Simulation summary

BEEF-vdW predicts that PdAgCuSe4 [Imma] has a D(E) averaged from about 0.4 eV below to about 0.4 eV above EF of 0.614 states/eV per atom.
DFT-PBEsol gives LaCoRhPt3 [Imma] (remark: not the ground state) a D(E) averaged from about 0.4 eV below to about 0.4 eV above EF of 1.040 states/eV per atom, a spin polarization P close to the Fermi level of -23.99 %, an arithmetic mean of the Voigt and Reuss shear moduli of 76.06 GPa, a Young's modulus (Voigt–Reuss–Hill average) of 200.3 GPa, a Poisson's ratio (Hill) of 0.317 and a longitudinal wave velocity of the polycrystalline aggregate of 4.453 km s⁻¹.
r2SCAN+D3(BJ)-ATM predicts that TiTa2VS8 [P2/m] has a D(E) averaged from about 0.4 eV below to about 0.4 eV above EF of 0.413 states/eV per atom, a spin polarization P close to the Fermi level of 32.69 % and a maximum local spin moment of 1.595 μ_B.
DFT (LDA) predicts that MnGeTe3 [R-3] (no spin) has a D(E) averaged from about 0.4 eV below to about 0.4 eV above EF of 1.264 states/eV per atom.